{"formula": "sapphire (aluminum oxide)", "case": "Mo-for-Al substitution (Mo_Al)", "xc": "r2SCAN with HSE06 band edges", "remark": "less sure for a partly filled d or f shell; an unsure finite-size correction; the host's gap may be too narrow", "charge-state transition level (+2/+3) referenced to the VBM [eV]": 1.75, "charge-state transition level (+2/+3) under the CBM [eV]": 6.36}
{"formula": "aluminum arsenide (AlAs)", "case": "O hopping between interstitial positions, path: the lowest for long-range travel, charge 0", "xc": "GGA-PBEsol", "remark": "not checked against measurements", "migration barrier [eV]": 1.02}
{"formula": "amorphous In-Ga oxide (In:Ga = 1:2)", "case": "O atom (bonded to 2 In and 1 Ga; 2.57 Å from the defect) at an O vacancy holding one H (charge +1; as H on metal; the missing O was bonded to 4 In; nearest metals In at 2.1 Å, In at 2.2 Å, In at 2.3 Å, Ga at 3.3 Å and In at 3.6 Å)", "xc": "r2SCAN meta-GGA", "remark": "such values missed their lab check; a learned potential made the glass", "C_Q(¹⁷O) [MHz]": 4.13, "EFG tensor asymmetry": 0.57}
{"formula": "amorphous ZrO2 capacitor with TiN(001) electrodes and 5.2 excess O atoms per nm²", "case": "added O atom (bonded to 2 Ti at 1.86 to 2.08 Å and 1 Zr at 1.99 Å; 1.7 Å into the amorphous ZrO2 from the electrode's outer plane) at interstitial O (1.7 Å into the amorphous ZrO2 from the electrode's outer plane) in a stack", "xc": "r2SCAN meta-GGA", "remark": "one small model of the interface; includes a wider rearrangement of the stack; atoms move off their sites", "ground-state Bader charge of O [e]": -1.17, "core-hole-induced increase in on-site electron occupation for bands within about 1 eV of E_F": -0.01}
{"formula": "gas-phase oxidative addition of HCl to Ni(CO)3 to form NiHCl(CO)3", "xc": "CCSD(T)//ωB97X-D3(BJ)", "remark": "the same calculation in ωB97M-V missed its lab check on transition metals' reaction enthalpies; a large T1 diagnostic", "ΔH of reaction at 298 K [kJ mol⁻¹]": 6.6}
{"formula": "rutile germania", "case": "vacancy–vacancy complex (V_O–V_Ge), charge -1, spin 1/2, about Cs symmetry, nucleus: Ge with 6 O at 1.87 to 1.90 Å, 1.9 Å from the atom with the most spin", "xc": "HSE06 hybrid DFT", "remark": "the isotropic part lacks core polarization", "isotropic hyperfine coupling A_iso of the ⁷³Ge nucleus [MHz]": 11.6, "⁷³Ge axial hyperfine parameter b (defined by A∥ = a + 2b) [MHz]": 0.28}
{"formula": "an O vacancy near the interface of SiO2 on the polar faces of GaN", "case": "4.8 Å into the amorphous SiO2 from interface 2, the N face, (000-1), of GaN against SiO2, at a site bonded to 2 Si, Fermi level at the VBM of GaN, against O2 molecules", "xc": "HSE06 hybrid DFT", "remark": "one site in one model; a nearby site is lower; a lower state of another sort isn't counted; not checked against measurements", "formation energy (q = +2) [eV]": 2.98}
{"formula": "monoclinic HfO2(-111) hydroxylated with 2.3 terminal OH, 2.3 bridging OH and 2.3 H2O per nm²", "case": "etch step *Hf + *OH + HF(g) → *Hf-F + H2O(g) (HF turning OH into H2O), A = 1.31 nm² per surface cell", "xc": "rev-vdW-DF2//r2SCAN+rVV10", "remark": "not checked against measurements", "E_a from the adsorbed state [eV]": 0.17, "saddle-point energy relative to the separated reactants [eV]": -0.59, "reverse activation energy from the adsorbed products [eV]": 0.71}
{"formula": "InGaZnO4 (amorphous, quench rate = 3 K/ps)", "case": "O atom (bonded to 1 In and 2 Ga at 1.84 to 2.18 Å), no defects, quench #3", "xc": "r2SCAN with semicore states", "remark": "such values missed their lab check; a learned potential made the glass", "C_Q(¹⁷O) [MHz]": 5.48}
{"formula": "B-Nb2O5", "sg": "C2/c", "case": "In on Nb's site", "xc": "HSE06 hybrid DFT", "0–0 transition energy for electron capture starting from charge state -1 [eV]": 2.93, "relaxation energy for electron capture in charge state -1 [eV]": 1.70, "mean energy of the phonons coupled to electron capture by a center of charge -1 [meV]": 51, "lower-bound estimate of the Huang–Rhys parameter S for electron trapping in charge state -1": 33.7, "classical ΔE_b for nonradiative electron capture at charge -1 [eV]": 0.22, "emission peak energy for radiative electron capture in charge state -1 [eV]": 1.23}
{"formula": "the reaction chain-C6* → CCCC* + C2* on Si-terminated tetragonal MoSi2(112)", "case": "chain-C6: a chain of bare carbon atoms", "xc": "optB88-vdW//rev-vdW-DF2", "remark": "not checked against measurements", "Δ_rE for separately adsorbed species [eV]": 1.23}
{"formula": "Cl-terminated Si0.5Ge0.5(100)-(2×1) (one Cl per dimer atom)", "case": "reaction SiH3Me → SiH2Me* + H* (SiH3Me = methylsilane), slab cell with a surface area of 1.22 nm²", "xc": "ωB97M-V//r2SCAN+rVV10", "remark": "not checked against measurements; one random arrangement of the alloy", "reaction energy to the adsorbed products, relative to the separated reactants [eV]": 0.27}
{"formula": "Al(acac)Cl2* → AlCl2* + acac* on the Al/Ir-terminated IrAl(110) surface", "case": "acac: acetylacetonate", "xc": "harmonic transition-state theory on rev-vdW-DF2", "remark": "this method missed its lab check on barriers", "log10 of the forward rate constant in s⁻¹ at 200 °C": 4.5, "log10 of the forward rate constant in s⁻¹ at 300 °C": 6.3, "log10 of the forward rate constant in s⁻¹ at 400 °C": 7.6, "log10(k_rev/s⁻¹) at 300 °C, per site at unit coverages": 8.9, "log₁₀ of the surface reaction probability per collision from the gas phase at 300 °C": 0.0}
{"formula": "in-plane Cl_Se + V_Se pair in a suspended 2H-WSe2 monolayer", "xc": "HSE06 hybrid DFT", "remark": "such sites, shapes and spins missed their lab check", "net spin magnetic moment (q = -1) [μB]": 0.0, "d_NN(Cl–W), q = -1 [Å]": 2.50, "Bader (QTAIM) charge of the Cl atom, q = -1 [e]": -0.61}
{"formula": "clean bixbyite In2O3(111) surface", "case": "C atom (in C2H6N; bonded to 3 H and N; one of 2 alike) of the adsorbed product of the step SiMe3(NMe2) → SiMe3* + NMe2*, coverage 0.56 × 10¹⁴ cm⁻²", "xc": "PBEsol ΔSCF on r2SCAN+rVV10 geometries", "remark": "not checked against measurements; the product may have lower forms", "C 1s BE shift referenced to C attached to 3 H and one N in TMSDMA vapor [eV]": -0.77}
{"formula": "SiGe (F-43m) with In on 3.12% of the Si sites (7.3×10²⁰ cm⁻³)", "case": "ordered alloy, periodic array of neutral dopants, at the undoped r2SCAN lattice, no spin-orbit coupling", "xc": "TASK on r2SCAN geometries", "remark": "not checked against measurements", "doping shift ΔE_v of the lowest-energy component of the split VB edge [eV]": -0.878, "Bloch spectral weight of the lowest level of the split VBM [%]": 9, "energy shift upon doping of the second-lowest component of the split valence band maximum [eV]": 0.177, "spectral weight carried by the second-lowest component of the split valence band maximum [%]": 89}